Computed values

We ran r2SCAN on Nb3Ni4 (I4/mmm) (-1.5% biaxial strain in the (110) plane) and found that its theoretical band gap is 0.0 eV. We ran evGW@r2SCAN on CdZrSi2O7 (C2) (-4.5% uniaxial strain along [100], other dimensions held) and found that its theoretical band gap is 7.0 eV. We ran RPA@PBEsol on Fe2NiPd (P4/mmm) (remark: doubtful: it includes the strain energy of another functional's geometry) and found that its formation energy is -0.1 eV per atom. We ran HSE06 on 33R-carborundum and found that its theoretical smallest direct gap is 4.164 eV. Measurements on SiC (cubic, F-43m) find a smallest direct gap of 6.0 eV (300 K). When YHfNO2 (I2_12_12_1) is calculated with r2SCAN, the formation energy is -3.2 eV per atom. We ran r2SCAN on MnRhAsO (Pmmn) (spins parallel) (remark: doubtful) and found that its spin polarisation near the Fermi level is 27.51 %. When Hf6Bi2P (P-62m) is calculated with MACE-MPA-0 (machine-learned potential), the volume is 21 Å³ per atom. When Cs2KSbF6 (Fm-3m) is calculated with PBEsol, the onset of strong absorption (10 per μm) is 4.166 eV, the reflectance at 589 nm is 7.042 %, the refractive index at 589 nm is 1.722, the extinction coefficient at 589 nm is 0.000, the refractive index at 193 nm is 1.730 and the extinction coefficient at 193 nm is 0.007. We ran LDA on NbMoC2 (P-6m2) (remark: doubtful: it includes the strain energy of another functional's geometry) and found that its energy relative to the P-62m order is -19.52 meV/atom. We ran MACE-MPA-0 (machine-learned potential) on Mn6ZnSnN2 (P4/mmm) and found that its lowest optical phonon at the zone centre (negative if imaginary) is 85.26 cm⁻¹. We ran PET-OMat-S (machine-learned potential) on La3GeN2 (I4/mmm) and found that its volume is 24 Å³ per atom. We ran vdW-DF-cx on TaPtSi (Cmcm) and found that its volume is 15 Å³ per atom. We ran LDA on Mg2In4AlZnSn4 (I222) (-1.5% biaxial strain in the (010) plane) and found that its density of states within about 0.4 eV of the Fermi level is 0.376 states/eV per atom. We ran r2SCAN+D3(BJ) on C3F5AuClN (P2_1/m) and found that its formation energy is -1.0 eV per atom. We ran PBEsol on zirconium monotelluride (ZrTe) (P6_3mc) and found that its energy relative to the P-6m2 structure is 608.9 meV/atom. We ran AM05 on BaCoO2 (Cmme) (+1.5% biaxial strain in the (010) plane) and found that its density of states within about 0.4 eV of the Fermi level is 0.914 states/eV per atom and its largest spin moment on one atom is 2.065 μB.